LaCuSiN in P4/nmm by r2SCAN meta-GGA => shortest Si–N bond length 1.76 Å, shortest Cu–Si bond length 2.35 Å, shortest La–N bond length 2.46 Å
triclinic Pd2PtAu3 in P-1, No. 2 by r2SCAN meta-GGA => shortest Pd–Pt bond length 2.75 Å, shortest Pd–Au bond length 2.81 Å, Au–Au nearest-neighbor distance 2.82 Å
rhombohedral SrIn2Sn2 in R-3m, No. 166 by r2SCAN meta-GGA => Sn–Sn nearest-neighbor distance 2.88 Å, shortest In–Sn bond length 3.04 Å, shortest Sr–Sn bond length 3.48 Å
HfTa2Sn in P21/m by r2SCAN meta-GGA => Ta–Ta nearest-neighbor distance 2.85 Å, shortest Ta–Sn bond length 2.86 Å, shortest Hf–Sn bond length 2.91 Å
tetragonal Y2Mn3RuSi4 in P-4m2, No. 115 by r2SCAN meta-GGA => shortest Mn–Si bond length 2.40 Å, shortest Ru–Si bond length 2.40 Å, Si–Si nearest-neighbor distance 2.42 Å, shortest Y–Si bond length 3.07 Å
monoclinic TaC10N2H10Cl4 in C2/m, No. 12 by r²SCAN+rVV10 => shortest H–C bond length 1.08 Å, shortest N–C bond length 1.35 Å, shortest N–Ta bond length 2.20 Å, shortest Ta–Cl bond length 2.37 Å
orthorhombic Ba2CuS3 in Immm, No. 71 by r²SCAN+rVV10 => shortest Cu–S bond length 2.29 Å, shortest Ba–S bond length 3.10 Å
monoclinic TbErO2(O2) in Cm, No. 8 by r2SCAN meta-GGA => O–O nearest-neighbor distance 1.48 Å, shortest Er–O bond length 2.22 Å, shortest Tb–O bond length 2.24 Å
rhombohedral Ag3ScSb3Se8 in R-3m, No. 166 by r2SCAN meta-GGA => shortest Sc–Se bond length 2.75 Å, shortest Ag–Se bond length 2.81 Å, shortest Sb–Se bond length 2.85 Å
orthorhombic SrLa3Au2 in Pmc21, No. 26 by r2SCAN meta-GGA => shortest La–Au bond length 3.03 Å, shortest Sr–Au bond length 3.17 Å
orthorhombic Ca3Pt4Si4 in Immm, No. 71 by r2SCAN meta-GGA => shortest Pt–Si bond length 2.34 Å, shortest Ca–Pt bond length 3.07 Å, shortest Ca–Si bond length 3.18 Å
YSc6Mg in P-6m2 by r2SCAN meta-GGA => Sc–Sc nearest-neighbor distance 3.30 Å, shortest Sc–Mg bond length 3.31 Å, shortest Y–Sc bond length 3.32 Å
monoclinic Li2Co(CO3)2·4H2O in C2/c, No. 15 by r²SCAN+U+rVV10 => shortest H–O bond length 0.98 Å, shortest C–O bond length 1.27 Å, shortest Li–O bond length 2.02 Å, shortest Co–O bond length 2.06 Å
triclinic SrNpO2(SeO3)2 in P-1, No. 2 by r2SCAN meta-GGA => shortest Se–O bond length 1.67 Å, shortest Np–O bond length 1.76 Å, shortest Sr–O bond length 2.45 Å
orthorhombic NiPdPt in Cmcm, No. 63 by r2SCAN meta-GGA => Ni–Ni nearest-neighbor distance 2.44 Å, shortest Ni–Pd bond length 2.47 Å, shortest Ni–Pt bond length 2.59 Å
monoclinic Sr3CuAg in C2/m, No. 12 by r2SCAN meta-GGA => Cu–Cu nearest-neighbor distance 2.44 Å, Ag–Ag nearest-neighbor distance 2.96 Å, shortest Sr–Cu bond length 3.00 Å, shortest Sr–Ag bond length 3.28 Å
tetragonal BaSr5Zn4 in P4/mmm, No. 123 by r2SCAN meta-GGA => shortest Sr–Zn bond length 3.34 Å, Ba–Ba nearest-neighbor distance 3.94 Å
monoclinic Rb2EuGaSi4O12 in C2/c, No. 15 by r2SCAN meta-GGA => shortest Si–O bond length 1.60 Å, shortest Ga–O bond length 1.81 Å, shortest Eu–O bond length 2.25 Å, shortest Rb–O bond length 2.87 Å
Eu2Si5N8 in Pmn21 by r2SCAN meta-GGA => shortest Si–N bond length 1.67 Å, shortest Eu–N bond length 2.52 Å
triclinic Pu2BrCl8 in P-1, No. 2 by r²SCAN+rVV10 => shortest Pu–Cl bond length 2.50 Å, shortest Br–Cl bond length 2.88 Å
YMgPt2P2 in P63/mmc by r2SCAN meta-GGA => shortest Pt–P bond length 2.35 Å, shortest Mg–Pt bond length 2.83 Å, shortest Y–P bond length 2.95 Å
monoclinic Ti3BTe in P21/m, No. 11 by r2SCAN meta-GGA => B–B nearest-neighbor distance 1.93 Å, shortest Ti–B bond length 2.33 Å, shortest Ti–Te bond length 2.70 Å
monoclinic C13H9N7O8S2Zn in C2/c, No. 15 by r²SCAN+rVV10 => shortest N–H bond length 1.02 Å, shortest C–H bond length 1.07 Å, shortest C–O bond length 1.23 Å, shortest O–N bond length 1.23 Å, shortest C–N bond length 1.33 Å, shortest C–S bond length 1.72 Å
tetragonal La4ScAg5 in P4/mmm, No. 123 by r2SCAN meta-GGA => Ag–Ag nearest-neighbor distance 2.95 Å, shortest Sc–Ag bond length 3.00 Å, shortest La–Ag bond length 3.28 Å